DFT results

Compound	Space group	System	Method	Result
2H-moly disulfide	P6_3/mmc	N on the S site, 2H polytype, at the measured lattice, charge -1, C3v symmetry, local vibrational mode: the 2nd highest of 3, 2-fold degenerate	DFT (PBEsol)	vibrational frequency in the harmonic approximation 551 cm^-1
the product complex of the gas-phase ligand exchange Al(CH3)2Cl + SiH2I2 → Al(CH3)2I + SiH2ClI	-	singlet	ωB97X-D3(BJ)	r(Al–Cl) of the scissile bond 2.55 Å; MBO(Al–Cl) for the bond broken during the reaction 0.33; r(Si–I) of the scissile bond 3.58 Å; MBO(Si–I) for the bond broken during the reaction 0.10; Al–I separation for the bond created by the reaction 2.52 Å; Mayer bond order (MBO) of the Al–I bond created during the reaction 0.97